According to DFT (PBEsol), CoNiCu2 in P-6m2, no. 187 (remark: without LO-TO splitting) has a highest phonon wavenumber at q = 0 (without LO–TO splitting) of 286 cm^-1.